DFT results

compound  method  remark  result
bilayer with HfSSe on top of ZrS2  r2SCAN+rVV10  -  binding energy 13.79 meV/Å²; spacing 3.335 Å; interface dipole -0.037 eV
bilayer with Sb2Te3 on top of PtO2  r2SCAN+rVV10  -  binding energy 17.42 meV/Å²; spacing 3.008 Å
bilayer with PtS2 on top of WSeTe  r2SCAN+rVV10  -  binding energy 16.20 meV/Å²; spacing 3.644 Å; interface dipole 0.181 eV
bilayer with Bi2Te3 on top of ZrS2  r2SCAN+rVV10  -  binding energy 13.67 meV/Å²; spacing 3.466 Å; interface dipole -0.165 eV
bilayer with MoxW1−xTe2 (x = 0.25) on top of PtTeS  r2SCAN+rVV10  unreliable, as it has next to no gap  binding energy 18.11 meV/Å²; spacing 3.453 Å; interface dipole -0.642 eV
bilayer with GeSe on top of Sb2Te2Se  r2SCAN+rVV10  -  binding energy 19.03 meV/Å²; spacing 3.309 Å; interface dipole 0.05 eV
bilayer with WSTe on top of MoSe2  r2SCAN+rVV10  -  binding energy 18.12 meV/Å²; spacing 3.724 Å; interface dipole -0.125 eV
bilayer with BiOBr on top of SnS2  r2SCAN+rVV10  -  binding energy 11.55 meV/Å²; spacing 3.408 Å; interface dipole -0.054 eV
bilayer with GaSe on top of PtSe2  r2SCAN+rVV10  -  binding energy 13.18 meV/Å²; spacing 3.532 Å; interface dipole -0.11 eV
bilayer with In2Se3-oct on top of HfS3  r2SCAN+rVV10  -  binding energy 14.42 meV/Å²; spacing 3.426 Å; interface dipole 0.089 eV
bilayer with HfNI on top of HgI2  r2SCAN+rVV10  -  binding energy 10.55 meV/Å²; spacing 3.773 Å; interface dipole -0.046 eV
bilayer with SnSe2 on top of Bi2Te3  r2SCAN+rVV10  -  binding energy 13.35 meV/Å²; spacing 3.53 Å; interface dipole 0.102 eV
bilayer with MgAl2S4 on top of BiBrTe  r2SCAN+rVV10  -  binding energy 11.35 meV/Å²; spacing 3.719 Å; interface dipole -0.064 eV
bilayer with MgPSe3 on top of SnS  r2SCAN+rVV10  -  binding energy 14.50 meV/Å²; spacing 3.557 Å; interface dipole -0.075 eV
bilayer with GaTe on top of BiOBr  r2SCAN+rVV10  -  binding energy 11.36 meV/Å²; spacing 3.645 Å; interface dipole 0.008 eV
bilayer with BiOBr on top of GaS  r2SCAN+rVV10  -  binding energy 11.87 meV/Å²; spacing 3.422 Å; interface dipole -0.014 eV